Computed values

Within r²SCAN+rVV10, CsCu<sub>2</sub>I<sub>3</sub> in Cmcm, no. 63 is found to have a first-neighbor distance r(Cu–Cu) of 2.60 Å, a shortest Cu–I distance of 2.63 Å and a shortest Cs–I distance of 3.86 Å.
RbLiCl2 in Cmcm was studied in r²SCAN+rVV10, where its shortest Li–Cl distance equals 2.32 Å and its shortest Rb–Cl distance equals 3.28 Å.
C6O3N6 in P63/m was studied in r²SCAN+rVV10, where its first-neighbor distance r(N–N) equals 1.12 Å, its shortest C–O distance equals 1.23 Å and its shortest C–N distance equals 1.31 Å.
MgZnO<sub>2</sub> in Pna2<sub>1</sub>, no. 33 was studied in r²SCAN, where its shortest Mg–O distance equals 1.96 Å and its shortest Zn–O distance equals 1.97 Å.
V2SiO4 in Fd-3m was studied in r²SCAN+U, where its shortest Si–O distance equals 1.65 Å and its shortest V–O distance equals 2.14 Å.
Ca<sub>2</sub>ScOsO<sub>6</sub> in P2<sub>1</sub>/c, no. 14 was studied in r²SCAN, where its shortest Os–O distance equals 1.96 Å, its shortest Sc–O distance equals 2.08 Å and its shortest Ca–O distance equals 2.34 Å.
Within r²SCAN, tetragonal LaOCl in P4/nmm, no. 129 is found to have a shortest La–O distance of 2.39 Å and a shortest La–Cl distance of 3.18 Å.
Within r²SCAN, Ba<sub>2</sub>NbN<sub>3</sub> in C2/c, no. 15 is found to have a shortest Nb–N distance of 1.90 Å and a shortest Ba–N distance of 2.76 Å.
scheelite-type EuMoO<sub>4</sub> was studied in r²SCAN, where its shortest Mo–O distance equals 1.79 Å and its shortest Eu–O distance equals 2.52 Å.
La<sub>6</sub>Al<sub>2</sub>GeS<sub>14</sub> in P3, no. 143 was studied in r²SCAN, where its shortest Ge–S distance equals 2.18 Å, its shortest Al–S distance equals 2.20 Å and its shortest La–S distance equals 2.86 Å.
Within r²SCAN+U, knorringite (Mg<sub>3</sub>Cr<sub>2</sub>Si<sub>3</sub>O<sub>12</sub>) is found to have a shortest Si–O distance of 1.64 Å, a shortest Cr–O distance of 1.97 Å and a shortest Mg–O distance of 2.23 Å.
SrLa<sub>2</sub>O<sub>4</sub> in Fd-3m, no. 227 was studied in r²SCAN, where its shortest La–O distance equals 2.44 Å and its shortest Sr–O distance equals 2.48 Å.
Mg(AsF<sub>6</sub>)<sub>2</sub> in P-1, no. 2 was studied in r²SCAN+rVV10, where its shortest As–F distance equals 1.68 Å and its shortest Mg–F distance equals 1.99 Å.
Within r²SCAN, LiYSiO<sub>4</sub> in Pnma, no. 62 is found to have a shortest Si–O distance of 1.61 Å, a shortest Li–O distance of 2.16 Å and a shortest Y–O distance of 2.22 Å.
K2PrCl5 in Pnma was studied in r²SCAN+rVV10, where its shortest Pr–Cl distance equals 2.78 Å and its shortest K–Cl distance equals 3.13 Å.
Within r²SCAN+rVV10, Cu<sub>2</sub>WSe<sub>4</sub> in I-42m, no. 121 is found to have a shortest W–Se distance of 2.36 Å and a shortest Cu–Se distance of 2.41 Å.